compound & space group & system & theory & volume [Å³ per atom] \\
\hline
ordered Ga$_{0.25}$Al$_{0.75}$N & Cm, #8 & - & PET-OMat-S+D3(BJ) (machine-learned potential) & 11 \\
zirconium tantalum carbide ZrTaC$_{2}$ & Pmm2, #25 & +1% (010) biaxial strain & PBE & 13 \\